{"compound": "TiN(111) with a full monolayer of NH in the next-layer N positions", "system": "reaction N-TiCl3* + NH → N-TiCl2(NH)* + Cl (ligand's substitution by a radical; following N-H* + TiCl4 → N-TiCl3* + HCl; the grafted Ti is bonded to one N and two NH of the surface), lateral cell area of 0.93 nm²", "method": "r2SCAN+rVV10", "new Ti-N bond length in the product [Å]": 1.72}